Calculated properties

## LiMg2AlS4 [I-4, #82]
DD-r²SCANH results
theoretical band gap Eg: 5.72 eV

## lanthanum diiodide [I4/mmm, #139]
rev-vdW-DF2 results
theoretical band gap Eg: 0.00 eV
expt.: band gap = 0 eV (metallic, no gap)

## Ba4IrO6 [R-3c]
HSE results
theoretical band gap Eg: 1.56 eV

## CaLu2O4 [Fd-3m, #227]
HSEsol results
theoretical band gap Eg: 5.39 eV

## rock salt magnesium selenide
HSE results
theoretical band gap Eg: 2.68 eV
expt.: MgSe (zinc blende, F-43m): band gap = 4.05 eV (300 K)

## MoSiP4 [R3m, #160]
G0W0 with spin-orbit coupling results
theoretical band gap Eg: 0.59 eV

## Hf2IrCuSn2 [P-4m2]
HSE results
theoretical band gap Eg: 0.32 eV

## ScPd2Si [Cmcm, #63]
r²SCAN results
theoretical band gap Eg: 0.00 eV

## In16O17 [I-4m2, #119]
HSE results
theoretical band gap Eg: 0.99 eV

## YSc3B8 [P6/mmm, #191]
r²SCAN results
theoretical band gap Eg: 0.00 eV

## oxygen difluoride [Aea2, #41]
r²SCAN0 results
theoretical band gap Eg: 7.58 eV

## germanium diselenide [I4_1/acd, #142]
HSE06+D3 results
theoretical band gap Eg: 2.27 eV
expt.: GeSe2 (amorphous): optical gap = 2.25 eV

## CaFeN [P4/mmm, #123]
HSE results
theoretical band gap Eg: 0.00 eV

## TiNb2B [Pmmn, #59]
r²SCAN results
theoretical band gap Eg: 0.00 eV

## LaPaO4 [I4_1/amd, #141]
DD-r²SCANH with spin-orbit coupling results
theoretical band gap Eg: 4.99 eV

## BaAu2SnS4 [I222, #23]
HSE results
theoretical band gap Eg: 1.51 eV

## copper aluminum disulfide [P-4m2, #115]
DD-RSH-CAM with spin-orbit coupling results
theoretical band gap Eg: 3.49 eV
expt.: CuAlS2 (chalcopyrite, I-42d): band gap = 3.49 eV

## Rb2HfO3 [P21]
r²SCAN0 results
theoretical band gap Eg: 5.53 eV

## Rh6VO4(PO4)5 [Amm2, #38]
HSE results
theoretical band gap Eg: 2.43 eV

## BaSrZn4P4 [P-3m1, #164]
r²SCANh results
theoretical band gap Eg: 1.26 eV

## CoFeVO4 [P4_1, #76]
r²SCAN+U results
theoretical band gap Eg: 1.14 eV

## CsYO2 [P6_3/mmc, #194]
HSE results
theoretical band gap Eg: 4.24 eV

## Ba(N3)F [P4/nmm, #129]
HSE results
theoretical band gap Eg: 5.60 eV

## Nb3TeIBr3Cl3 [P3m1, #156]
r²SCAN+rVV10 results
theoretical band gap Eg: 0.91 eV